First-principles data

amorphous SiO2/HfO2 stack with an oxide layer whose cations are 50% scandium and 50% zirconium / r2SCAN meta-GGA (remark: a learned potential made the glass) / ΔV_th: -0.010 V / additional thickness: 2.40 Å / energy relative to the crystalline oxide, normalised per cation: 0.339 eV
I4/mmm TiGa3(112) on Pnma YAlO3(001) / r²SCAN+rVV10 with HSE06 band edges (remark: this method failed a lab check: a barrier's change between two metals on one substrate) / electron injection barrier: 3.28 eV / hole injection barrier: 4.07 eV
Pnma Ni3B(011) on top of Fd-3m HfMo2(110) / r²SCAN+rVV10 / separation work: 5.93 J/m2 / shortest distance across the interface: 2.14 Å / contact potential V_c: 0.665 eV
Sc5Ge3 (space group P63/mcm), face: (0 0 1) / r2SCAN meta-GGA / (001) surface energy (lowest-energy termination): 1.27 J/m2
P63/mmc MoS2(0001) on Pnnm RuAs2(001) / r²SCAN+rVV10 with HSE06 band edges / valence band step from RuAs2 to MoS2: -0.173 eV / conduction band step from RuAs2 to MoS2: 0.275 eV
Pnma PdGe(101) on top of Fm-3m Cu(100), coincidence cell 2 / r²SCAN+rVV10 / separation work: 2.75 J/m2 / shortest distance across the interface: 2.39 Å / contact potential V_c: 0.123 eV
In0.5625Ga0.4375As0.125P0.875/In0.125Ga0.875As on GaAs(001) / HSE06 + spin-orbit coupling / conduction band step from In0.5625Ga0.4375As0.125P0.875 to In0.125Ga0.875As: -0.200 eV / valence band step from In0.125Ga0.875As to In0.5625Ga0.4375As0.125P0.875: -0.385 eV / theoretical band gap E_g of In0.5625Ga0.4375As0.125P0.875: 1.67 eV / theoretical band gap E_g of In0.125Ga0.875As: 1.09 eV
I41md NbP(101) on top of Fm-3m K2PtCl6(111) / r²SCAN+rVV10 (remark: this method failed a lab check: work of separation) / separation work: 1.47 J/m2
Im-3m Nb(110) on top of Pmmn Cu3Sn(100) / r²SCAN+rVV10 / separation work: 3.40 J/m2 / shortest distance across the interface: 2.59 Å / contact potential V_c: -0.0584 eV
Cd4TeS3 (space group P-43m) / r2SCAN meta-GGA / net magnetic moment μ: 0.00 μB per atom
I-42d AgInS2(101)/F-43m GaSb(110) heterostructure / r²SCAN+rVV10 with HSE06 band edges / valence band step from GaSb to AgInS2: -1.19 eV / conduction band step from GaSb to AgInS2: -0.354 eV
P6/mmm MgB2(0001) on top of R-3 CaSnO3(0001) / r²SCAN+rVV10 / shortest distance across the interface: 1.90 Å / interfacial dipole: 2.57 eV
P4mm PbTiO3(100) on R3m BaTiO3(11-20) / r²SCAN+rVV10 with HSE06 band edges / valence band step from BaTiO3 to PbTiO3: 1.25 eV / conduction band step from BaTiO3 to PbTiO3: 0.438 eV
KTaO3/LaAl0.25Ga0.75O3 on SrTiO3(001) / a dielectric-dependent hybrid + spin-orbit coupling / valence band step from LaAl0.25Ga0.75O3 to KTaO3: -0.227 eV / theoretical band gap E_g of KTaO3: 3.85 eV / theoretical band gap E_g of LaAl0.25Ga0.75O3: 5.95 eV
P63/mmc Mg(0001) on P63/m Si3N4(11-20), coincidence cell 3 / r²SCAN+rVV10 with HSE06 band edges (remark: this method failed a lab check: a barrier's change between two metals on one substrate) / electron injection barrier: 3.55 eV / hole injection barrier: 2.24 eV
I-42d AgAlTe2(110) on top of P4mm BaTiO3(210) / r²SCAN+rVV10 / separation work: 1.04 J/m2 / shortest distance across the interface: 1.75 Å / interfacial dipole: 1.77 eV